DFT results

| formula | space group | system | theory | remark | result | expt. |
|---|---|---|---|---|---|---|
| trigonal InAl2N3 | #156 | - | GGA-PBEsol | - | volume 12.0 Å³/atom | - |
| gallium phosphide (GaP) | - | (001) in-plane biaxial strain of +1.6% | GGA-PBEsol | - | hole conductivity effective mass (directional harmonic mean) 0.194 mₑ; polycrystalline shear modulus in the Voigt-Reuss-Hill approximation 52.11 GPa; Hill Young's modulus EH 128.1 GPa; energy relative to the unstrained structure 4.118 meV atom⁻¹; mean in-plane stress (negative in compression) 2.024 GPa | unstrained GaP (F-43m): hole mass 0.5 m_e (mean value), shear modulus 56.5 GPa; unstrained GaP (zincblende, F-43m): Young's modulus 142.9 GPa (isotropic polycrystal average) |
| TaW2N3 | P-62m | - | GGA-PBEsol | - | bulk modulus K 391 GPa | - |
| tetragonal Ta2RuAl | #139 | - | r2SCAN meta-GGA | - | lowest q = 0 optical phonon frequency ν_opt (minus sign if imaginary) 69.25 1/cm | - |
| tetragonal CoRuAl2 | #123 | - | PET-OMAD-S (machine-learned potential) | - | bulk modulus K 192 GPa | - |
| tungsten (W) | - | - | GGA-PBEsol | - | cell parameter a 3.156 Å; density 19.41 g/cm3; mean NN distance 2.734 Å | a = 3.165 Å (bcc, 298 K), density 19.35 g/cm³ (A2) |
| cubic niobium monoselenide (NbSe) | #221 | - | GGA-PBEsol | - | bulk modulus K 135 GPa | - |
| B2 IrAl | #221 | 2.5 GPa | GGA-PBE | - | average Fermi velocity 4.454 10⁵ m/s; polycrystalline shear modulus in the Voigt-Reuss-Hill approximation 93.89 GPa; Hill Young's modulus EH 249.3 GPa; C11 316.9 GPa; C12 203.4 GPa; C44 131.5 GPa | - |
| AuCuAl2 | P3m1 | - | PET-MAD-S 1.6 (machine-learned potential) | - | volume 15.2 Å³/atom | - |
| orthorhombic TaMoN2 | #25 | - | GGA-PBEsol | - | mean density of states in a window of roughly ±0.2 eV centred on EF 0.378 states/eV per atom; average Fermi velocity 4.528 10⁵ m/s; polycrystalline shear modulus in the Voigt-Reuss-Hill approximation 204.8 GPa; Hill Young's modulus EH 517.8 GPa; direction-averaged ωp 4.799 eV; orientationally averaged ρλ figure of merit 11.10 10⁻¹⁶ Ω m² | - |
| delafossite ScCuO2 | #166 | 5 GPa | GGA-PBEsol | without LO-TO splitting | highest-frequency Γ mode without LO–TO splitting 719 1/cm | - |
| rhombohedral discandium carbide (Sc2C) | #166 | - | r2SCAN meta-GGA | doubtful | ρ(300 K) 53.6 μΩ-cm | - |